First-principles data

Within HSE06, interstitial Cl in rutile TiO2 (space group P42/mnm) (remark: this charge state isn't settled) is found to have a shortest Cl–O bond length, q = +5 of 1.48 Å and a shortest Cl–O bond length, q = +3 of 1.55 Å.